First-principles data

Within DFT (r2SCAN), a Ga atom (bonded to 4 O; 3.52 Å from the defect) at an O vacancy holding one H (charge +1; as H on metal; the missing O was bonded to 3 In and 1 Zn; nearest metals Zn at 1.9 Å, In at 2.0 Å, In at 2.4 Å, In at 2.4 Å and Ga at 3.5 Å) in InGaZnO4 in the amorphous phase (remark: not checked against measurements; a learned potential made the glass; without the cell's charged background, about 0.2 eV higher per unit of positive charge; with the core hole its sign may differ) is found to have an initial-state Ga 1s binding-energy shift (relative to its element's mean in the defect-free film) of 0.18 eV and an initial-state Ga 1s binding-energy shift (relative to the same atom without the defect) of 0.24 eV.